Calculated properties

compound & symmetry & method & remark & net magnetic moment [μB per atom] \\
\hline
rhombohedral Sc$_3$InS$_6$ & R3, rhombohedral & r²SCAN+rVV10 & - & 0.00 \\
orthorhombic CaBeSe$_2$ & Fdd2, orthorhombic & r2SCAN & - & 0.00 \\
Ta5S2 & I4/mmm & rev-vdW-DF2 & - & 0.00 \\
tetragonal ordered CaSn$_{0.5}$Si$_{0.5}$As$_2$ & I$\bar{4}$, tetragonal & HSEsol & - & 0.00 \\
tetragonal CaV$_4$O$_9$ & P4/n, tetragonal & r²SCAN+U & the magnetic order is undecided & 0.00 \\
orthorhombic Tm$_3$Cu$_4$Si$_4$ & Immm, orthorhombic & r2SCAN & 4f moments left out & 0.00 \\
cubic Ba$_3$BiO & Pm$\bar{3}$m, cubic & r²SCAN+rVV10 & - & 0.00 \\
orthorhombic Ni$_2$Ru & Immm, orthorhombic & OFR2 & the magnetic order is undecided & 0.31 \\
monoclinic Pr$_4$Ni$_3$C$_5$ & C2/m, monoclinic & r2SCAN & 4f moments left out & 0.00 \\
orthorhombic Ag$_2$HgGeSe$_2$S$_2$ & Pmn2$_1$, orthorhombic & HSE06 & - & 0.00 \\
hexagonal Ti$_5$Sn$_3$ & P6$_3$/mcm, hexagonal & r2SCAN & - & 0.00 \\
Sc2TiO5 & Cmc21 & r2SCAN & - & 0.00 \\